Computed values

Calculations on InB4N4P (R3m) with MACE-MPA-0 (machine-learned potential) (remark: doubtful: it relaxed to a cell whose proportions differ from the given one's by over 8%) yield an elastic stiffness constant C44 of 71.99 GPa and a Poisson's ratio ν_H in the Hill approximation of 0.309.
With HSE06, we obtain for the (100) monoclinic Mg2Sn2GeO8 surface (C2/m) (5.0 Å thick film) a mean NN distance of 1.918 Å, a film thickness measured between the outermost atomic centers of 4.066 Å and a shortest interatomic contact of 1.874 Å.
Calculations on the (11-20) trigonal In2GaP2As surface (P-3m1) (9.5 Å thick film) with r2SCAN yield a DOS near E_F (about ±0.2 eV) of 0.297 states/eV per atom.
Calculations on orthorhombic ordered Mg0.2Zn0.8Se0.8Te0.2 (Imm2) with HLE16 (remark: doubtful) yield a hole eff. mass (directional harmonic avg.) of 0.589 m₀.
Calculations on the (11-20) hexagonal LaZnSi surface (P-6m2) (10.4 Å thick film) with GAM (remark: doubtful: it includes the strain energy of another functional's geometry) yield a surface energy γ of 1.09 J/m^2.
Calculations on Pt at the Ru position (next to 5 Ni, 3 Ru and 6 Si) in trigonal RuNiSi (P3m1) (dopant: Pt, 8.33%) with r2SCAN+rVV10 yield a DOS near E_F (about ±0.4 eV) of 0.556 states/eV per atom.
With PET-MAD-S 1.6 (machine-learned potential), we obtain for LiNbO3-type ZnTiO3 (R3c) a bulk modulus B of 185 GPa.
Calculations on Mg substituting for Co in CoNiSi (Pnma) (1 in 8) with HSEsol yield a DOS near E_F (about ±0.4 eV) of 0.383 states/eV per atom.
With r2SCAN, we obtain for Sb at the Se position (site 1 of 3) in orthorhombic Ag3PSe4 (Pmn2_1) (substitution level 1/16) a unit-cell edge length a of 7.862 Å, a b of 7.440 Å, a c of 6.704 Å, an average distance from the dopant atom to the nearest neighboring atom of 2.537 Å and a volume change per atom of 0.548 %.
With r2SCAN, we obtain for Mn substituting for Ti in TiRhAs (Pnma) (1 in 8) a substitutional energy of 1.67 eV.
With EV93, we obtain for tetragonal Ti3Pd5 (P4/mmm) a DOS near E_F (about ±0.4 eV) of 0.790 states/eV per atom.
Calculations on the (100) tetragonal CdZn2O3 surface (I-4m2) (9.9 Å thick film) with PBEsol yield a CBM depth below vacuum of 5.16 eV.
Calculations on Ge substituting for Al (site 3 of 4) in TiCo2Ni3Al4 (P4mm) (1 in 16) with PET-OMat-S (machine-learned potential) yield a substitutional energy of 0.96 eV.
With rev-vdW-DF2, we obtain for SnSCNF (Pnma) a volume of 19.5 A^3/atom.
Calculations on CdCl2-type CdBr2 with r2SCAN+D3(BJ) yield a volume of 28.9 A^3/atom.
With PBEsol, we obtain for La at the Ti position in L12 TiPt3 (substitution level 1/8) a DOS near E_F (about ±0.4 eV) of 0.524 states/eV per atom.
With r2SCAN, we obtain for Lu at the Y position in hexagonal MgYCu (P-62m) (dopant: Lu, 5.56%) a DOS near E_F (about ±0.4 eV) of 0.798 states/eV per atom.
With r2SCAN, we obtain for a neutral vacant La site in cubic LaAg4Sn (F-43m) (24-site supercell, all Δμ = 0 relative to the elemental phases) a formation energy E_f of 1.62 eV.
Calculations on the (100) orthorhombic TiNb5 surface (Cmmm) (4.6 Å thick film) with r2SCAN yield a work function of 4.44 eV.
Calculations on neutral interstitial Ge in tetragonal BaMg4Ge3 (P4/mmm) (32-atom host supercell) with BEEF-vdW yield a DOS near E_F (about ±0.4 eV) of 0.225 states/eV per atom.
With PBEsol, we obtain for neutral antisite Ti on the Ta sublattice in tetragonal Ti2TaFe (P4/mmm) (32-atom host supercell) a DOS near E_F (about ±0.4 eV) of 0.896 states/eV per atom.
Calculations on the (100) surface of RbLiCl2 (Cmcm) (10.2 Å film) with r2SCAN yield a surface energy γ of 0.28 J/m^2.
Calculations on cubic Sc6Ga2O (Fm-3m) with r2SCAN yield a Poisson's ratio ν_H in the Hill approximation of 0.279, a longitudinal wave speed c_L in a polycrystal of 5.860 km s⁻¹, a transverse elastic wave velocity in the polycrystal of 3.242 km s⁻¹ and a θ_D from elastic constants of 406.3 K.
With r2SCAN+D3(BJ)-ATM, we obtain for a sheet of ZrSSe (Pmn21) (5 layers) a hole eff. mass (directional harmonic avg.) of 0.239 m₀.